DFT results

OH⁻ attack on SiCl3-Cl in water leading to Si–Cl cleavage, 3 added explicit waters, c(etchant) = 1 mol/L, along the associative path by ωB97M-V/SMD//B3LYP-D4 (remark: this method missed its lab check; the change with temperature is unreliable) => Gibbs energy of activation at 80 °C taken as the largest increase from the reactants or any preceding minimum 61.1 kJ/mol, log10 of the pseudo-first-order Eyring rate constant per bond in s⁻¹ at 80 °C and 1 mol/L etchant 3.8